{"formula": "Li2NbPO6", "sg": "R3", "xc": "SevenNet-l3i5 (machine-learned potential)", "C44 [GPa]": 16.51, "polycrystalline Poisson's ratio ν (Hill average)": 0.304, "vL (polycrystal) [km/s]": 5.889, "transverse elastic wave velocity in the polycrystal [km/s]": 3.128, "Debye temperature (elastic) [K]": 483.1}
{"formula": "In4AlN5", "sg": "R-3m", "xc": "MACE-MPA-0 (machine-learned potential)", "C44 [GPa]": 97.04, "polycrystalline Poisson's ratio ν (Hill average)": 0.278, "vL (polycrystal) [km/s]": 6.439, "transverse elastic wave velocity in the polycrystal [km/s]": 3.571, "Debye temperature (elastic) [K]": 516.4}